DFT results

We ran HSE06 on r²SCAN geometries on a Ga atom (bonded to 5 O at 1.85 to 2.15 Å) (the higher in coupling of 2 such) in Ga$_{2}$O$_{3}$ in the amorphous phase (defect-free, quenched sample 2) (remark: such values missed their lab check; a learned potential made the glass) and found that its quadrupole coupling C_Q of ⁷¹Ga is -11.3 MHz.